Formula, Symmetry, Case, Theory, Remark, Isotropic ⁶⁹Ga hyperfine coupling a [MHz], Axial ⁶⁹Ga hyperfine coupling b (A∥ = a + 2b) [MHz]
monoclinic Ga₂O₃, -, "Hf-O pair (Hf_Ga–Oᵢ), charge 0, spin 1/2, on the Ga site with 6 O at a mean 2.00 Å, about C1 symmetry, nucleus: Ga with 4 O at 1.83 to 1.89 Å, 2.37 Å from the atom with the most spin", r²SCAN on HSE06 geometries, this charge is never the stable one; the isotropic part lacks core polarization; in a test radical the isotropic part was over 25% off the all-electron value, -40.6, -1.07
wurtzite GaN, P63mc, "Mn on Ga's site next to O on N's site, charge 0, spin 5/2, about Cs symmetry, nucleus: Ga with 4 N at 1.90 to 1.96 Å, 3.2 Å from the atom with the most spin", DD-PBE0 on HSE06 geometries, the isotropic part lacks core polarization, 8.99, 0.70
ZB GaAs, -, "B-H pair (B_Ga–Hᵢ), charge 0, spin 1/2, about C3v symmetry, nucleus: Ga with 4 As at 2.45 to 2.46 Å, 10.49 Å from the atom with the most spin, mean of 3 alike", PBEsol on HSE06 geometries, the isotropic part lacks core polarization, 10.1, 0.20
zinc-blende GaP, F4̄3m, "Cd-H pair (Cd_Ga–Hᵢ), charge -1, spin 1/2, about C3v symmetry, nucleus: Ga with 4 P at 2.36 to 2.37 Å, 2.97 Å from the atom with the most spin, mean of 3 alike", PBEsol on HSE06 geometries, this charge is never the stable one; the isotropic part lacks core polarization, 39.3, 0.07